DFT results

1. rock salt Zn0.67Mg0.33O with Ce on 4.17% of the cation sites and compensating vacancies on 4.17% of the cation sites, stress-free, one quasi-random Zn28Mg16Ce2O48 cell: PBEsol (remark: the same calculation in r2SCAN+rVV10 missed its lab check) energy relative to the wurtzite-type (B4) structure 25.7 meV per formula unit
2. Si/C co-doped Al$_{0.75}$Sc$_{0.25}$N (8.33% Si on metal sites, 8.33% C on anion sites) constrained to the flat-layered hexagonal geometry, cell and ions relaxed to zero stress, single Al$_{32}$Sc$_{12}$Si$_{4}$C$_{4}$N$_{44}$ SQS cell: PBEsol (remark: not checked against measurements) energy relative to the wurtzite-type (B4) structure 126.7 meV per formula unit